{"formula": "K2InAs", "sg": "P63/mmc", "xc": "PET-MAD-S 1.6 (machine-learned potential)", "lowest zone-center optical phonon frequency (negative if imaginary) [1/cm]": -63.85}
{"formula": "Ta₃V₂N₅", "sg": "Amm2, No. 38", "xc": "MACE-MPA-0 (machine-learned potential)", "lowest zone-center optical phonon frequency (negative if imaginary) [1/cm]": 56.19}
{"formula": "K₃Sb", "sg": "P6₃/mmc, No. 194", "xc": "optB88-vdW", "lowest zone-center optical phonon frequency (negative if imaginary) [1/cm]": 37.44}
{"formula": "ZnTe", "sg": "P6₄22, No. 181", "xc": "DFT (PBE)", "lowest zone-center optical phonon frequency (negative if imaginary) [1/cm]": 48.81}
{"formula": "In2PAs", "sg": "P-4m2", "case": "+2.4% biaxial strain in the (001) plane, other dimensions held", "xc": "DFT (PBEsol)", "lowest zone-center optical phonon frequency (negative if imaginary) [1/cm]": 58.52}
{"formula": "CdTi₄P₄S", "sg": "I4/mmm, No. 139", "xc": "MACE-MPA-0 (machine-learned potential)", "lowest zone-center optical phonon frequency (negative if imaginary) [1/cm]": 59.17}
{"formula": "NiAs-type MnSe", "case": "-1% biaxial strain in the (0001) plane", "xc": "DFT-LDA", "lowest zone-center optical phonon frequency (negative if imaginary) [1/cm]": 117.3}
{"formula": "hexagonal Na₃Bi", "sg": "P6₃/mmc, No. 194", "xc": "optB88-vdW", "lowest zone-center optical phonon frequency (negative if imaginary) [1/cm]": 35.80}
{"formula": "Fe5Pd", "sg": "P-3m1", "xc": "EAM (force field)", "lowest zone-center optical phonon frequency (negative if imaginary) [1/cm]": 50.20}
{"formula": "ThSn3", "sg": "Pm-3m", "case": "on the lattice of ThRh3", "xc": "DFT (PBEsol)", "lowest zone-center optical phonon frequency (negative if imaginary) [1/cm]": 164.0}
{"formula": "hcp Ir", "sg": "P63/mmc", "case": "at 15 GPa", "xc": "r2SCAN meta-GGA", "lowest zone-center optical phonon frequency (negative if imaginary) [1/cm]": 132.5}
{"formula": "cubic WO₃", "case": "-1% biaxial strain in the (001) plane", "xc": "DFT (PBEsol)", "remark": "doubtful", "lowest zone-center optical phonon frequency (negative if imaginary) [1/cm]": -324.7}
{"formula": "ordered Ge₁.₅Si₁.₅N₄", "sg": "Imm2, No. 44", "case": "+3% biaxial strain in the (001) plane, other dimensions held", "xc": "DFT-LDA", "lowest zone-center optical phonon frequency (negative if imaginary) [1/cm]": 169.2, "average ε_∞": 6.250, "n_avg (long-wavelength limit, mean over directions)": 2.500}
{"formula": "PbCo₂TiO₆", "sg": "R3, No. 146", "xc": "CHGNet 0.3.0 (machine-learned potential)", "lowest zone-center optical phonon frequency (negative if imaginary) [1/cm]": 57.38}
{"formula": "PbHgS2", "sg": "R-3m", "case": "at 2 GPa", "xc": "DFT-LDA", "lowest zone-center optical phonon frequency (negative if imaginary) [1/cm]": 64.16}
{"formula": "CoFe", "sg": "P-6m2", "case": "-1% biaxial strain in the (0001) plane", "xc": "SevenNet-l3i5 (machine-learned potential)", "lowest zone-center optical phonon frequency (negative if imaginary) [1/cm]": 134.7}